Calculations on NiSi2(111)/TiN(111) coincidence interface with Si and N terminations respectively, As on a Si site (substituting for Si 3.1 Å from the interface plane, one solute atom per 0.88 nm², matched at 7:12 surface cells, rotated by 10.9°, TiN strained by -2.8% and -2.8%) with r2SCAN meta-GGA (remark: not checked against measurements; an idealized interface, with no sites tried inside the TiN) yield a ΔE_seg from a substitutional site in bulk NiSi2 (negative = attractive) of -0.55 eV.